According to HSE06 on r2SCAN geometries, an O atom (bonded to 1 In, 1 Ga and 1 Zn; 3.89 Å from the defect) at an O vacancy holding one H (charge +1; as H on metal; the missing O was bonded to 1 In, 1 Ga and 2 Zn; nearest metals Zn at 1.8 Å, In at 2.2 Å, Zn at 2.3 Å, Zn at 3.0 Å and Ga at 3.1 Å) in a-InGaZnO₄ cooled at a rate of 3 × 10¹² K/s (remark: such values missed their lab check; a learned potential made the glass) has a ¹⁷O quadrupolar coupling constant C_Q of 5.25 MHz.

At the HSE06 on r2SCAN geometries level, an O atom (bonded to 2 In, 1 Ga and 1 Zn; 3.61 Å from the defect) at an O vacancy holding one H (charge +1; as H on metal; the missing O was bonded to 1 In, 1 Ga and 2 Zn; nearest metals Zn at 1.8 Å, Zn at 2.1 Å, In at 2.5 Å, Ga at 2.9 Å and Zn at 3.4 Å) in amorphous In-Ga-Zn-O (In:Ga:Zn = 4:2:3) (remark: such values missed their lab check; a learned potential made the glass) shows a ¹⁷O quadrupolar coupling constant C_Q of -2.67 MHz.

At the r2SCAN meta-GGA level, an O atom (bonded to 2 In and 1 Ga; to 2 In and 2 Ga without the defect; 3.57 Å from the defect) at interstitial H (charge +1; as a hydroxyl; nearest metals In at 2.5 Å, In at 2.8 Å, In at 2.9 Å, In at 3.1 Å and In at 3.1 Å) in amorphous In-Ga-Zn-O (In:Ga:Zn = 3:1:1) (remark: such values missed their lab check; a learned potential made the glass) shows a ¹⁷O quadrupolar coupling constant C_Q of 4.64 MHz and a quadrupolar asymmetry of 0.51.

At the HSE06 on r2SCAN geometries level, an O atom (bonded to 1 In, 2 Ga and 1 Zn at 1.92 to 2.27 Å) in amorphous In-Ga-Zn oxide (In:Ga:Zn = 4:1:1) (defect-free, quenched sample 4) (remark: such values missed their lab check; a learned potential made the glass; the sign means little, as η is near 1) shows a ¹⁷O quadrupolar coupling constant C_Q of 2.83 MHz.

According to HSE06 on r2SCAN geometries, an O atom (bonded to 1 In and 3 Zn; 3.83 Å from the defect) at an O vacancy (charge 0; the missing O was bonded to 3 In and 1 Zn; nearest metals In at 2.0 Å, In at 2.0 Å, In at 2.7 Å, Zn at 2.7 Å and Zn at 2.9 Å) in amorphous In-Zn oxide (In:Zn = 1:3) (remark: such values missed their lab check; a learned potential made the glass; it may ionize in a larger cell) has a ¹⁷O quadrupolar coupling constant C_Q of -2.83 MHz.

At the LAK on r2SCAN geometries level, an O atom (bonded to 2 In and 1 Ga; 3.80 Å from the defect) at an O vacancy holding one H (charge -1; as H on metal; the missing O was bonded to 2 In and 2 Zn; nearest metals In at 1.3 Å, In at 1.7 Å, In at 2.8 Å, Zn at 3.8 Å and Ga at 3.8 Å) in amorphous In-Ga-Zn-O (In:Ga:Zn = 3:1:2) (remark: such values missed their lab check; a learned potential made the glass; metals trap two of the electrons, and in HSE06 such forms are almost never as stable as charge +1) shows a ¹⁷O quadrupolar coupling constant C_Q of 4.45 MHz.